Calculated properties

HSE06 on r2SCAN geometries gives an In atom (bonded to 4 O; to 5 O without the defect; 2.69 Å from the defect) at an O vacancy holding one H (charge +1; as H on metal; the missing O was bonded to 2 In, 1 Ga and 1 Zn; nearest metals Ga at 1.9 Å, In at 2.3 Å, Zn at 2.5 Å, In at 2.7 Å and In at 3.9 Å) in a-In–Ga–Zn–O with cation ratio In:Ga:Zn = 4:1:1 (remark: such values missed their lab check, which had only other elements; a learned potential made the glass) a ¹¹⁵In quadrupolar coupling constant C_Q of 295 MHz.
LAK on r2SCAN geometries gives an In atom (bonded to 5 O at 2.06 to 2.24 Å) in a-In–Ga–Zn–O with cation ratio In:Ga:Zn = 2:1:3 (no defects, quench #4) (remark: such values missed their lab check, which had only other elements; a learned potential made the glass) a ¹¹⁵In quadrupolar coupling constant C_Q of -270 MHz.
LAK on r2SCAN geometries predicts that an In atom (bonded to 6 O; to 5 O without the defect; 2.75 Å from the defect) at interstitial H (charge -1; as a hydroxyl; nearest metals Zn at 2.5 Å, In at 2.6 Å, In at 2.8 Å, Zn at 2.8 Å and In at 3.5 Å) in amorphous In-Zn mixed oxide with a molar In-to-Zn ratio of 1:1 (remark: such values missed their lab check, which had only other elements; a learned potential made the glass; it may ionize in a larger cell; metals trap two of the electrons, and in HSE06 such forms are almost never as stable as charge +1; includes a lasting rearrangement of the glass) has a ¹¹⁵In quadrupolar coupling constant C_Q of 167 MHz.
HSE06 on r2SCAN geometries predicts that an In atom (bonded to 5 O; 2.48 Å from the defect) at an O vacancy (charge +2; the missing O was bonded to 4 In; nearest metals In at 2.4 Å, In at 2.5 Å, In at 2.5 Å, In at 2.7 Å and Zn at 3.5 Å) in amorphous In-Zn mixed oxide with a molar In-to-Zn ratio of 2:1 (remark: such values missed their lab check, which had only other elements; a learned potential made the glass; the sign means little, as η is near 1) has a ¹¹⁵In quadrupolar coupling constant C_Q of -247 MHz.
r²SCAN gives an In atom (bonded to 5 O; 3.31 Å from the defect) at interstitial H (charge -1; as H on metal; nearest metals In at 1.8 Å, In at 1.9 Å, In at 3.1 Å, In at 3.3 Å and Ga at 3.4 Å) in a-In–Ga–Zn–O with cation ratio In:Ga:Zn = 3:1:1 (remark: such values missed their lab check, which had only other elements; a learned potential made the glass; usually not the lowest form at this charge) a ¹¹⁵In quadrupolar coupling constant C_Q of 230 MHz and a quadrupole asymmetry parameter η of 0.21.
HSE06 on r2SCAN geometries predicts that an In atom (bonded to 5 O and 1 H; to 6 O without the defect; 2.08 Å from the defect) at an O vacancy holding one H (charge -1; as H on metal; the missing O was bonded to 2 In and 2 Zn; nearest metals Zn at 1.8 Å, In at 2.3 Å, In at 2.4 Å, Zn at 2.7 Å and Zn at 3.6 Å) in amorphous In-Zn mixed oxide with a molar In-to-Zn ratio of 1:5 (remark: such values missed their lab check, which had only other elements; a learned potential made the glass; it may ionize in a larger cell; metals trap two of the electrons, and in HSE06 such forms are almost never as stable as charge +1) has a ¹¹⁵In quadrupolar coupling constant C_Q of -358 MHz.
LAK on r2SCAN geometries predicts that an In atom (with a share of the trapped electrons; neighbours O at 2.15, 2.21, 2.28 and 2.63 Å; nearest metal In at 2.77 Å; 3.51 Å from the defect) at interstitial H (charge -1; as a hydroxyl; nearest metals Ga at 2.4 Å, Ga at 2.4 Å, Ga at 2.5 Å, Ga at 2.7 Å and In at 2.9 Å) in amorphous In-Ga mixed oxide with a molar In-to-Ga ratio of 1:2 (remark: such values missed their lab check, which had only other elements; a learned potential made the glass; metals trap two of the electrons, and in HSE06 such forms are almost never as stable as charge +1; includes a lasting rearrangement of the glass) has a ¹¹⁵In quadrupolar coupling constant C_Q of -432 MHz and a quadrupole asymmetry parameter η of 0.33.
r²SCAN predicts that an In atom (bonded to 5 O; 3.24 Å from the defect) at an O vacancy holding one H (charge +1; as H on metal; the missing O was bonded to 1 In, 1 Ga and 1 Zn; nearest metals In at 1.7 Å, Zn at 2.1 Å, Ga at 2.4 Å, In at 3.2 Å and In at 3.4 Å) in a-In–Ga–Zn–O with cation ratio In:Ga:Zn = 2:3:1 (remark: such values missed their lab check, which had only other elements; a learned potential made the glass; includes a lasting rearrangement of the glass) has a ¹¹⁵In quadrupolar coupling constant C_Q of -131 MHz and a quadrupole asymmetry parameter η of 0.42.
HSE06 on r2SCAN geometries gives an In atom (bonded to 5 O; 3.39 Å from the defect) at an O vacancy holding one H (charge +1; as H on metal; the missing O was bonded to 2 In and 2 Ga; nearest metals Ga at 1.6 Å, In at 2.2 Å, In at 2.3 Å, Ga at 2.6 Å and Ga at 3.6 Å) in amorphous In-Ga oxide (In:Ga = 1:1) (remark: such values missed their lab check, which had only other elements; a learned potential made the glass) a ¹¹⁵In quadrupolar coupling constant C_Q of 363 MHz.
LAK on r2SCAN geometries predicts that an In atom (bonded to 6 O at 2.09 to 2.40 Å) in amorphous In-Ga mixed oxide with a molar In-to-Ga ratio of 3:1 (no defects, quench #7) (remark: such values missed their lab check, which had only other elements; a learned potential made the glass; the sign means little, as η is near 1) has a ¹¹⁵In quadrupolar coupling constant C_Q of -235 MHz.
r²SCAN predicts that an In atom (bonded to 6 O; 3.58 Å from the defect) at interstitial H (charge -1; as H on metal; nearest metals In at 1.8 Å, In at 2.0 Å, In at 2.1 Å, Ga at 3.2 Å and In at 3.5 Å) in amorphous In-Ga oxide (In:Ga = 2:1) (remark: such values missed their lab check, which had only other elements; a learned potential made the glass; usually not the lowest form at this charge) has a ¹¹⁵In quadrupolar coupling constant C_Q of 273 MHz and a quadrupole asymmetry parameter η of 0.69.
LAK on r2SCAN geometries gives an In atom (bonded to 6 O; 3.96 Å from the defect) at interstitial H (charge -1; as a hydroxyl; nearest metals Ga at 2.4 Å, Ga at 2.5 Å, In at 2.6 Å, In at 2.7 Å and Zn at 3.2 Å) in a-In–Ga–Zn–O with cation ratio In:Ga:Zn = 3:1:2 (remark: such values missed their lab check, which had only other elements; a learned potential made the glass; it may ionize in a larger cell; metals trap two of the electrons, and in HSE06 such forms are almost never as stable as charge +1; the sign means little, as η is near 1) a ¹¹⁵In quadrupolar coupling constant C_Q of 162 MHz.
r2SCAN with semicore states predicts that an In atom (bonded to 5 O at 2.08 to 2.34 Å) in amorphous In-Zn mixed oxide with a molar In-to-Zn ratio of 5:1 (no defects, quench #6) (remark: such values missed their lab check, which had only other elements; a learned potential made the glass) has a ¹¹⁵In quadrupolar coupling constant C_Q of 164 MHz.
r²SCAN predicts that an In atom (bonded to 6 O; 2.83 Å from the defect) at interstitial H (charge +1; as a hydroxyl; nearest metals In at 2.5 Å, In at 2.6 Å, In at 2.7 Å, In at 2.8 Å and In at 2.9 Å) in amorphous form of In2O3 (remark: such values missed their lab check, which had only other elements; a learned potential made the glass) has a ¹¹⁵In quadrupolar coupling constant C_Q of 138 MHz and a quadrupole asymmetry parameter η of 0.51.
r2SCAN with semicore states predicts that an In atom (bonded to 5 O at 2.10 to 2.21 Å) (the lower in coupling of 2 such) in a-In–Ga–Zn–O with cation ratio In:Ga:Zn = 10:1:1 (no defects, quench #7) (remark: such values missed their lab check, which had only other elements; a learned potential made the glass; the sign means little, as η is near 1) has a ¹¹⁵In quadrupolar coupling constant C_Q of -163 MHz.
r²SCAN gives an In atom (bonded to 6 O; to 5 O without the defect; 3.02 Å from the defect) at interstitial H (charge +1; as a hydroxyl; nearest metals In at 2.6 Å, Zn at 2.7 Å, In at 2.7 Å, Ga at 2.7 Å and In at 3.0 Å) in a-In–Ga–Zn–O with cation ratio In:Ga:Zn = 2:1:2 (remark: such values missed their lab check, which had only other elements; a learned potential made the glass) a ¹¹⁵In quadrupolar coupling constant C_Q of -338 MHz and a quadrupole asymmetry parameter η of 0.56.